tetragonal Ca4LaSe5 [I4/mmm] by DFT (r2SCAN) => near-Fermi-level density of states (DOS, window half-width ≈ 0.2 eV) 0.165 states/eV per atom
Ti3Nb [Amm2], (010) surface, 4.7 Å film by DFT (r2SCAN) => near-Fermi-level density of states (DOS, window half-width ≈ 0.2 eV) 1.629 states/eV per atom